{"formula": "lithium orthoarsenate (Li3AsO4)", "sg": "P-43n", "xc": "SevenNet-0 (machine-learned potential)", "bulk modulus [GPa]": 62}